First-principles data

* PF2O adsorbed on Rh(111): r2SCAN+rVV10//rev-vdW-DF2 (remark: the same calculation in rev-vdW-DF2 missed its lab check; the slab's lower magnetic state isn't used) formation energy (against H2O(g), PH3(g), HF(g) and H2(g)) -3.38 eV
* SiF2N(CH3)2 on Si-terminated hexagonal MoSi2(10-11): optB88-vdW//rev-vdW-DF2 (remark: the same calculation in rev-vdW-DF2 missed its lab check) formation energy (against CH4(g), NH3(g), SiH4(g), HF(g) and H2(g)) -2.63 eV
* MoI adsorbed on Mo(110): RPBE//rev-vdW-DF2 (remark: the same calculation in rev-vdW-DF2 missed its lab check; some starts fell apart, so it may be short-lived) formation energy (against Mo(s), HI(g) and H2(g)) -0.97 eV
* F on O's site in amorphous InGaZnO4, at an O site originally bonded to Zn at 1.97 Å, In at 2.06 Å, In at 2.20 Å, In at 2.21 Å, Fermi level at the conduction band minimum, against ½F2 and ½O2: hybrid DFT (HSE06) (remark: a learned potential made the glass; not checked against measurements; one site in one model; the ion has left its site, so it's more like an interstitial near a neutral vacancy) formation energy (charge -1) -0.42 eV
* interstitial oxygen in amorphous indium gallium zinc oxide (In:Ga:Zn = 5:1:3), at a site where it rests at charge 0 as a peroxide ion, with O bonded to Ga at 2.03 Å, Zn at 2.14 Å, In at 2.37 Å, and O bonded to Zn at 2.13 Å, Zn at 2.21 Å, In at 2.31 Å, Fermi level at the conduction band minimum, against ½O2: DFT (r2SCAN) (remark: a learned potential made the glass; not checked against measurements, and a related check on crystals missed; one site in one model) formation energy (charge 0) 0.46 eV, formation energy (charge -2) -0.54 eV
* CHCHCHCHCHCHCHCH adsorbed on Cu(111): optB88-vdW//rev-vdW-DF2 (remark: the same calculation in rev-vdW-DF2 missed its lab check) formation energy (against CH4(g) and H2(g)) 9.95 eV
* N on O's site in amorphous In-Ga-Zn oxide (In:Ga:Zn = 1:1:4), at an O site originally bonded to Zn at 1.90 Å, Zn at 1.91 Å, In at 2.07 Å, Fermi level at the conduction band minimum, against ½N2 and ½O2: hybrid DFT (HSE06) (remark: a learned potential made the glass; not checked against measurements, and a related check on crystals missed; one site in one model; may include the glass's own relaxation; includes a lasting rearrangement of the glass) formation energy (charge +1) 5.67 eV
* Mo(HCl)NCl2/β-Mo2N(001) (mixed Mo/N termination): r2SCAN+rVV10//rev-vdW-DF2 (remark: the same calculation in rev-vdW-DF2 missed its lab check; a bond is so stretched that an adsorbate may be little more than its pieces) formation energy (against Mo(s), HCl(g), NH3(g) and H2(g)) -3.74 eV
* OH adsorbed on Al-terminated Al3Ti(110): RPBE//rev-vdW-DF2 (remark: the same calculation in rev-vdW-DF2 missed its lab check) formation energy (against H2O(g) and H2(g)) -0.93 eV
* O-site N dopant in amorphous InGaZnO (In/Ga/Zn = 2/2/1), O site with Ga–O = 1.86 Å and In–O = 2.09, 2.23 Å before defect formation, EF = E_CBM, chemical potentials from ½N2 and ½O2: DFT (r2SCAN) (remark: a learned potential made the glass; not checked against measurements, and a related check on crystals missed; one site in one model; includes a lasting rearrangement of the glass) formation energy (charge +1) 5.50 eV
* interstitial O in amorphous Ga-Zn oxide (Ga:Zn = 2:1), at a site where it rests at charge 0 as a peroxide ion, with O bonded to Ga at 1.89 Å, Ga at 2.00 Å, Zn at 2.45 Å, and O bonded to Zn at 1.97 Å, Ga at 2.07 Å, Fermi level at the conduction band minimum, against ½O2: DD-PBE0 (remark: a learned potential made the glass; not checked against measurements, and a related check on crystals missed; a single hole may be bound too weakly; one site in one model) formation energy (charge -1) -0.33 eV
* interstitial oxygen in amorphous indium gallium zinc oxide (In:Ga:Zn = 10:1:1), at a site where it rests at charge 0 as a peroxide ion, with O bonded to In at 2.28 Å, In at 2.28 Å, and O bonded to Ga at 1.92 Å, In at 2.23 Å, In at 2.60 Å, Fermi level at the conduction band minimum, against ½O2: DFT (r2SCAN) (remark: a learned potential made the glass; not checked against measurements, and a related check on crystals missed; a single hole may be bound too weakly; one site in one model; includes a lasting rearrangement of the glass) formation energy (charge -1) 0.52 eV
* SiN/Ir(211): r2SCAN+rVV10//rev-vdW-DF2 (remark: the same calculation in rev-vdW-DF2 missed its lab check) formation energy (against NH3(g), SiH4(g) and H2(g)) -1.83 eV
* CCHC* on Al-terminated Al3Ta(110): rev-vdW-DF2 (remark: this method missed its lab check) formation energy (against CH4(g) and H2(g)) 4.40 eV
* Me-amd adsorbed on Ru(0001) precovered with 9.8 O per nm², 1.02 nm² cell, Me-amd: N,N'-dimethylacetamidinate: rev-vdW-DF2 (remark: this method missed its lab check on clean surfaces) formation energy (against CH4(g), NH3(g) and H2(g)) 2.95 eV, change in adsorption energy from the clean surface (positive if weaker) 0.42 eV
* CH3C(O)NC adsorbed on Ni(111): optB88-vdW//rev-vdW-DF2 (remark: the same calculation in rev-vdW-DF2 missed its lab check) formation energy (against CH4(g), NH3(g), H2O(g) and H2(g)) 3.30 eV
* substitutional N on the O site in amorphous In-Ga-O (In:Ga = 1:2), O site with Ga–O = 1.84 Å and In–O = 2.11, 2.19 Å before defect formation, EF = E_CBM, chemical potentials from ½N2 and ½O2: DFT (r2SCAN) (remark: a learned potential made the glass; not checked against measurements, and a related check on crystals missed; one site in one model) formation energy (charge -1) 3.78 eV
* interstitial oxygen in amorphous indium gallium zinc oxide (In:Ga:Zn = 2:1:2), at a site where it rests at charge 0 as a peroxide ion, with O bonded to Zn at 1.99 Å, Zn at 1.99 Å, and O bonded to Zn at 1.96 Å, In at 2.24 Å, Fermi level at the conduction band minimum, against ½O2: DD-PBE0 (remark: a learned potential made the glass; not checked against measurements, and a related check on crystals missed; a single hole may be bound too weakly; one site in one model; a lower form of another sort isn't counted) formation energy (charge -1) 0.15 eV
* TaH2(NH3)Cp2 adsorbed on N-terminated ε-TaN(10-11): rev-vdW-DF2 (remark: this method missed its lab check) formation energy (against Ta(s), CH4(g), NH3(g) and H2(g)) 6.77 eV
* interstitial fluorine in amorphous indium gallium zinc oxide (In:Ga:Zn = 2:1:1), site where it relaxes to a fluoride ion in the -1 charge state, F coordinated to two Zn (2.10, 2.19 Å) and one In (2.26 Å), Fermi level at the CBM, referenced to ½F2: DFT (r2SCAN) (remark: a learned potential made the glass; not checked against measurements; one site in one model) formation energy (charge -1) -2.90 eV
* peroxy linkage formed by self-trapped holes (charge state +2) in an amorphous oxide of Ga and Zn in the atomic ratio 1:5, on atoms within a few Å of an O site at the VBM, initial O–Zn bond lengths 1.89, 1.90 and 1.92 Å, EF at the CBM, relative to the pristine film: DD-PBE0 (remark: a learned potential made the glass; not checked against measurements, and a related check on crystals missed; one site in one model) formation energy (charge +2) 4.77 eV
* N on O's site in amorphous In-Ga-Zn oxide (In:Ga:Zn = 3:1:1), at an O site originally bonded to Zn at 2.07 Å, In at 2.12 Å, In at 2.16 Å, In at 2.22 Å, Fermi level at the conduction band minimum, against ½N2 and ½O2: HISS (remark: a learned potential made the glass; not checked against measurements, and a related check on crystals missed; a single hole may be bound too weakly; one site in one model) formation energy (charge 0) 5.27 eV
* cyclo[CH(SiCl)CHCHCHCH] on Ru/Si-terminated CsCl-type RuSi(110): rev-vdW-DF2 (remark: this method missed its lab check) formation energy (against HCl(g), SiH4(g), CH4(g) and H2(g)) 3.07 eV
* CH3C on the Al/Ni-terminated (110) surface of NiAl: rev-vdW-DF2 (remark: this method missed its lab check) formation energy (against CH4(g) and H2(g)) 2.10 eV